Calculated properties

Task: estimate the RPBE//rev-vdW-DF2 result for an adsorbed layer of SiH on Si-terminated C54-TiSi2(111) (A = 1.36 nm²) (remark: not checked against measurements; the surface itself rearranges).
Answer: average formation energy per adsorbate at a coverage of 6.6 nm⁻², relative to gas-phase SiH4 and H2 -0.05 eV, average formation energy per adsorbate at a coverage of 8.8 nm⁻², relative to gas-phase SiH4 and H2 -0.05 eV, average formation energy per adsorbate at a coverage of 11.0 nm⁻², relative to gas-phase SiH4 and H2 0.05 eV and average formation energy per adsorbate at a coverage of 13.2 nm⁻², relative to gas-phase SiH4 and H2 0.19 eV

Task: estimate the rev-vdW-DF2 result for BH adlayer on the Pt(111) surface (A = 1.29 nm²).
Answer: average formation energy per adsorbate at a coverage of 0.8 nm⁻², relative to gas-phase BH3 and H2 -2.34 eV, average formation energy per adsorbate at a coverage of 2.3 nm⁻², relative to gas-phase BH3 and H2 -2.31 eV, average formation energy per adsorbate at a coverage of 4.7 nm⁻², relative to gas-phase BH3 and H2 -2.23 eV, average formation energy per adsorbate at a coverage of 7.0 nm⁻², relative to gas-phase BH3 and H2 -2.16 eV, average formation energy per adsorbate at a coverage of 9.3 nm⁻², relative to gas-phase BH3 and H2 -2.05 eV and average formation energy per adsorbate at a coverage of 11.7 nm⁻², relative to gas-phase BH3 and H2 -1.94 eV

Q: What does HSE06 ΔSCF on r²SCAN+rVV10 geometries give for a surface Al atom (bonded to 3 N, and to Br of the adsorbate; 0.1 Å below the adsorbate-free surface's top heavy atom) beside intact adsorbed HBr on clean AlN(10-10) (coverage = 1.08/nm2) (remark: its lab check passed, but had no case like this; its calibration, in a metal, may not carry over; at best metastable, as a reacted form is lower)?
A: The Al 2p3/2 XPS binding energy referred to the vacuum level of the surface before adsorption and calibrated to a single measured peak is 78.12 eV.

Q: What does harmonic transition-state theory on optB88-vdW//rev-vdW-DF2 give for the surface step Al(CH3)* + H* → Al* + CH4* on an IrAl(110) surface terminated by both Al and Ir (remark: the same calculation in rev-vdW-DF2 missed its lab check on barriers)?
A: The lg(kf/s⁻¹) at 200 °C, site-normalised, unit coverages is -9.5, the lg(kf/s⁻¹) at 300 °C, site-normalised, unit coverages is -5.7, the lg(kf/s⁻¹) at 400 °C, site-normalised, unit coverages is -3.1 and the log10 kb (s⁻¹ per site, unit coverages) at 300 °C is 1.7.

Task: estimate the DD-RSH-CAM result for a P interstitial defect (P_i) in zircon-type HfSiO4 (remark: a lower state may be missing; the carriers may be the host's own; a charge may not be stable; this method missed its lab check).
Answer: ε(3-/5-) − Ev 8.30 eV and Ec − ε(3-/5-) 0.56 eV

Task: estimate the PBE0-D3(BJ)//ωB97X-D3(BJ) result for gaseous RhS (name: rhodium monosulfide) (remark: not checked against measurements).
Answer: vertical ionization energy 8.28 eV, adiabatic ionization energy (AIE) 8.24 eV, EA_v 1.65 eV, adiabatic electron affinity EA_ad 1.67 eV and vertical detachment energy (VDE) of the anion 1.69 eV

Q: What does r²SCAN+rVV10 give for Mg single atom on pristine 1T-phase TiS2 monolayer, free-standing (remark: not checked against measurements)?
A: The permeation barrier across the sheet, referenced to the landing site is 3.04 eV.

Task: estimate the r²SCAN result for borosilicate glass with four B for every 15 Si, containing one interstitial Ru atom (q = 0, ensemble mean over amorphous models, lowest-energy site in each) (remark: the glass is a bond-switching model).
Answer: QB(Ru) 0.42 e and net spin moment 2 μB

Q: What does transition-state theory on rev-vdW-DF2//r²SCAN+rVV10 give for the reaction N-[C3H7Cl2Si]* + MoO2Cl2 → N-MoOCl2(O[C3H7Cl2Si])* at a full inhibitor layer of trichloro(propyl)silane (bound by Si(nPr)Cl3 + H* → SiC3H7Cl2* + HCl; 2.6 per nm²), less one molecule per cell, on amorphous Si3N4 with 4.3×10¹⁴ cm⁻² NH2 and 4.3×10¹⁴ cm⁻² NH (1.16 nm² surface unit cell, gas-phase pressure of 10 Pa) (remark: not checked against measurements; an unconfirmed saddle; its edge-sharing tetrahedra may be unusually reactive; one patch of a glass that a learned potential made; the slab has a lower form; with estimated vibrations)?
A: The log10 of the rate constant from the adsorbed state in s⁻¹ at 400 °C is -2.5.

Task: estimate the r²SCAN+rVV10 result for SiH4 adsorbed on bare monoclinic HfO2(-111) (coverage 0.76 per nm², intact) (remark: at best metastable, as a reacted form is lower in r2SCAN+rVV10).
Answer: Q_Bader(adsorbate), net 0.17 e and vacuum-level change caused by the adsorbate 0.29 eV

Task: estimate the RPBE-D3//r²SCAN+rVV10 result for NEt3 adsorbed on amorphous SiO2 with 4.1 F per nm² (coverage 0.69 per nm², intact) (remark: not checked against measurements; one small patch, and a learned potential made the glass; the surface is metastable, as it has a lower form).
Answer: adsorption energy, defined as E(adsorbate/surface) − E(surface) − E(free adsorbate) -0.53 eV

Q: What does r²SCAN+rVV10 give for a polar o-phase (Pca21) ZrO2 (110) film with 8 layers of metal ions and vacuum on both sides (polar axis: c, surface substitution: one O by 2 F, substitutions per face: 2, cell area: 37 Å²) (remark: not checked against measurements)?
A: The average bond length of surface F bonded to 1 cation is 1.89 Å, the mean q_Bader of surface F bound to 1 cation is -0.66 e, the average metal–fluorine bond distance for surface F bonded to 2 cations is 2.16 Å, the mean Bader charge qB of μ_2-F at the surface is -0.77 e, the average metal–fluorine bond distance for surface F bonded to 3 cations is 2.28 Å and the mean Bader charge qB of μ_3-F at the surface is -0.78 e.

Q: What does transition-state theory on optB88-vdW//r²SCAN+rVV10 (no better than guessing on published processes) give for the initial uptake of MoCl5 after the inhibitor bis(dimethylamino)dimethylsilane (100 Pa; a full layer wherever it stays) on bare Mo(110) versus hydroxylated monoclinic ZrO2(-111), with 4.5 bridging OH per nm² (precursor partial pressure 10 Pa) (remark: r2SCAN+rVV10 missed its lab check on sticking probabilities; first steps on ideal surfaces, not a film's selectivity; this approach missed its lab check on selectivity; uptake on Mo(110) is rough)?
A: The log10 of the uptake rate ratio of Mo(110) to ZrO2 at 250 °C is 32.8.

Task: estimate the r²SCAN result for an O atom (bonded to 1 In, 1 Ga and 1 Zn at 1.84 to 2.15 Å) in amorphous InGaZnO4 cooled from the melt at 270 K/ps (defect-free, melt-quenched sample 8) (remark: such values missed their lab check; a learned potential made the glass).
Answer: nuclear quadrupole coupling constant C_Q of ¹⁷O 4.90 MHz and EFG asymmetry parameter η 0.28

Task: estimate the r²SCAN-D4//PBE0-D3(BJ) result for the gas-phase reaction Ir(MeCp)(CO)2 + H2 → IrH(CO)2 + MeCpH (remark: not checked against measurements; the saddle lies below the separated products; oxidative addition wasn't searched).
Answer: ΔH‡ (298 K), one step, relative to separated reactants 137.2 kJ/mol

Task: estimate the HSE06 + a hydrogenic model with r²SCAN's band mass result for an Al dopant on a Sn site (AlSn) in alpha-SnO (space group P4/nmm) (remark: an unsure finite-size correction; this method missed its lab check).
Answer: ε(+/0) − Ev 0.33 eV and Ec − ε(+/0) 0.01 eV

Q: What does rev-vdW-DF2//r²SCAN+rVV10 give for the reaction PhNMe2 → C8H10N* + H* (by C-H scission, on the surface's metal atoms; PhNMe2 = N,N-dimethylaniline) on clean TiN(100) (supercell area of 1.16 nm²) (remark: r2SCAN+rVV10 missed its lab check on barriers)?
A: The ΔE‡ (from the adsorbed state) is 1.70 eV and the transition-state energy relative to the separated reactants is 0.50 eV.

Task: estimate the binary-encounter-Bethe (BEB) theory on Hartree-Fock orbitals with an ωB97M-V threshold result for gaseous W(O)Me (name: methyloxotungsten) (remark: not checked against measurements; Hartree-Fock's electronic state may differ from DFT's).
Answer: 10 eV total electron ionisation (EI) cross-section 0.221 Å², 12 eV total electron ionisation (EI) cross-section 0.600 Å², 15 eV total electron ionisation (EI) cross-section 1.54 Å², 20 eV total electron ionisation (EI) cross-section 3.67 Å², 30 eV total electron ionisation (EI) cross-section 6.45 Å² and 50 eV total electron ionisation (EI) cross-section 8.65 Å²

Task: estimate the ωB97M-V/SMD//B3LYP-D4 with no outer waters result for VF(H2O)5⁺ (aq) (oct., spin mult. 4).
Answer: highest occupied MO energy -7.191 eV, E(LUMO) (may correspond to a diffuse state) 0.440 eV, gas-to-solution transfer energy (continuum solvent model) -355.1 kJ/mol and magnitude of the dipole moment with the center of mass as origin 8.71 D

Task: estimate the r²SCAN result for an O atom (bonded to 2 In and 2 Zn; 3.36 Å from the defect) at an O vacancy (charge 0; the missing O was bonded to 4 Zn; nearest metals Zn at 1.5 Å, Zn at 1.9 Å, Zn at 2.2 Å, Zn at 2.3 Å and Zn at 3.3 Å) in a-InZnO (In:Zn = 1:3) (remark: not checked against measurements; a learned potential made the glass; includes a lasting rearrangement of the glass; with the core hole its sign may differ).
Answer: initial-state contribution to the O 1s binding energy shift from the average over O atoms in the defect-free film 0.05 eV and O 1s binding energy shift without final-state effects, relative to the same atom in the absence of the defect 0.05 eV

Q: What does transition-state theory on optB88-vdW//r²SCAN+rVV10 give for tricarbonyl(trimethylenemethane)ruthenium adsorbed on a full inhibitor layer of butylphosphonic acid (bound by BuPO3H2 + OH* → PC4H10O3* + H2O; 1.4 per nm²), less one molecule per cell, on model native oxide of W: a-WO3, 4.1 OH nm⁻² (supercell area of 1.46 nm²) (remark: not checked against measurements; one patch of a glass that a learned potential made; with estimated vibrations)?
A: The molecular desorption activation energy from the local Arrhenius slope at 250 °C is 0.80 eV, the log10 of the molecular desorption rate constant in s⁻¹ at 150 °C is 8.0, the log10 of the molecular desorption rate constant in s⁻¹ at 250 °C is 9.9 and the log10 of the molecular desorption rate constant in s⁻¹ at 350 °C is 11.1.

Task: estimate the r²SCAN+rVV10 result for the reaction Si-O + H2O → Si-OH + H-O of one molecule with one Si-O bond in a-Na2Si2O5 (one site selected for a low-lying product, d(Si–O) = 1.67 Å, attacked Si with 4 O neighbors, leaving O with 2 Si and 1 Na, ∠ at O = 92° and 150° from this bond) (remark: barely checked against measurements; a learned potential made the glass; other bonds change too; probably about 0.2 eV too low, to judge by coupled cluster on molecules; the search is unsure in glasses with a metal; includes the molecule's move from another atom, where it may react more easily).
Answer: reaction barrier measured from the molecule's most stable state beside the bond 0.83 eV

Q: What does r²SCAN molecular dynamics give for one impact of a neutral 5 eV H atom on (2×1)-reconstructed silicon (100) surface with one bromine atom bonded to each dimer atom (incident along the normal, aimed at a point 0.1 Å from the highest Si atom, on a line that passes 0.77 Å from Br 2.1 Å above the top and 0.10 Å from Si at the top, slab at 0 K) (remark: not checked against measurements; a longer run might end differently; one trajectory, not a mean)?
A: The relaxed depth of the H that stays (below the host's highest atom, negative above it) is 0.400 Å, the number of the slab's bonds left broken (between the atoms that remain, after relaxing) is 1 and the number of new bonds in the slab (between the atoms that remain, after relaxing) is 0.00.

Task: estimate the binary-encounter-Bethe (BEB) theory on Hartree-Fock orbitals with an ωB97M-V threshold result for gaseous Nb(NtBu)F (name: (tert-butylimido)fluoroniobium) (remark: not checked against measurements; Hartree-Fock's electronic state may differ from DFT's).
Answer: 8 eV total electron ionisation (EI) cross-section 0.187 Å², 10 eV total electron ionisation (EI) cross-section 0.633 Å², 12 eV total electron ionisation (EI) cross-section 1.36 Å², 15 eV total electron ionisation (EI) cross-section 2.88 Å², 20 eV total electron ionisation (EI) cross-section 6.60 Å² and 30 eV total electron ionisation (EI) cross-section 12.1 Å²

Q: What does PBEsol + Boltzmann transport give for fcc Ir(111) roughened by a half-monolayer strip of its own atoms between two straight steps (step spacing ≈ 14.1 Å, surface cell area 77 Å²) (remark: the same calculation in r2SCAN missed its lab check)?
A: The diffusivity of surface scattering, 1 - p (0 if perfectly specular) is 0.739, the excess resistivity × film thickness per surface, thick-film limit, mean over current directions is 4.34 μΩ cm nm, the thickness times the resistivity added by one surface of a thick film, for [10-1] current running along the steps is 3.66 μΩ cm nm and the Δρ·d per surface (thick-film limit, current along [1-21], across the steps) is 5.03 μΩ cm nm.

Task: estimate the r²SCAN+rVV10 result for the band of the Si-C stretch of CH3 bonded to Si (mixed with the rock of CH3 bonded to Si; 2 modes per cell) at the reacting site after the step O-H* + SiMe3(NMe2) → O-SiMe3* + HNMe2 on 4H-SiC(0001), with one OH on each top Si atom (1.0 nm² cell) (remark: an idealized termination; the product may have lower forms).
Answer: average length of the bonds undergoing the stretching vibration 1.865 Å, longitudinal Cartesian force constant between the bonded atoms 14.9 eV/Å² and relative contribution of the named vibration to the band 46 %

Q: What does ωB97X-D3(BJ) give for the insertion reaction NbI5 + SiF2 → Nb(SiF2I)I4 in the gas phase?
A: The Nb···I separation in the product after cleavage of this bond is 3.13 Å, the residual Nb···I Mayer bond order in the product after cleavage of that bond is 0.46, the product Nb-Si bond length (bond formed by the reaction) is 2.53 Å, the product Mayer bond order for the newly created Nb–Si bond is 0.96, the product Si-I bond length (bond formed by the reaction) is 2.45 Å and the product Mayer bond order for the newly created Si–I bond is 0.96.

Q: What does transition-state theory on PBEsol with r²SCAN+rVV10's prefactor give for a single molybdenum adatom on molybdenum (110) with silver on a quarter of the top-layer lattice sites (remark: not checked against measurements; the added element's arrangement is assumed)?
A: The per-path rate constant for hopping in the lowest-barrier direction at 25 °C is 4.6e-18 s⁻¹, the per-path rate constant for hopping in the lowest-barrier direction at 100 °C is 5.4e-12 s⁻¹, the per-path rate constant for hopping in the lowest-barrier direction at 250 °C is 4.5e-05 s⁻¹ and the per-path rate constant for hopping in the lowest-barrier direction at 400 °C is 0.31 s⁻¹.

Task: estimate the HSE result for an N vacancy near the interface of SiO2 on Si3N4 (3.1 Å deep in the a-Si3N4 layer measured from interface 1, bonded to 3 Si) (remark: one site in one model; the glass itself may hold the carrier; not converged with the cell's size; this method missed its lab check).
Answer: thermodynamic transition level ε(-3/-4) relative to the valence band maximum of amorphous Si3N4 4.10 eV, Ec − E(-3/-4), amorphous Si3N4 0.35 eV, thermodynamic transition level ε(-3/-4) relative to the valence band maximum of amorphous SiO2 6.51 eV and Ec − E(-3/-4), amorphous SiO2 0.96 eV

Q: What does r²SCAN+SOC give for Pd5InAs (space group P4/mmm) (at the r2SCAN equilibrium geometry)?
A: The resistivity–mean free path product for transport along a, constant-λ approximation is 38.3 ×10⁻¹⁶ Ω m², the ρλ along the c axis at constant λ is 25.3 ×10⁻¹⁶ Ω m² and the product of bulk resistivity and electron mean free path ρ0λ (constant λ, conductivity averaged over directions) is 32.7 ×10⁻¹⁶ Ω m².

Task: estimate the r²SCAN+rVV10//rev-vdW-DF2 result for COOH adsorbed on Rh(111) (remark: the same calculation in rev-vdW-DF2 missed its lab check; the slab's lower magnetic state isn't used).
Answer: E_form (ref. H2O(g), CH4(g), H2(g)) 1.21 eV

Q: What does r²SCAN give for the 11 O atoms (those within 4 Å of the defect) at interstitial H (charge -1; as H on metal; nearest metals In at 1.8 Å, In at 2.0 Å, In at 2.4 Å, In at 3.2 Å and In at 3.6 Å) in a-In–Ga–Zn–O with cation ratio In:Ga:Zn = 4:1:1 (remark: not checked against measurements; a learned potential made the glass; the structure isn't a minimum in HSE06; usually not the lowest form at this charge; includes a lasting rearrangement of the glass; without the cell's charged background, about 0.2 eV higher per unit of positive charge)?
A: The site-averaged initial-state O 1s CLBE shift relative to the same sites without the defect is -0.14 eV.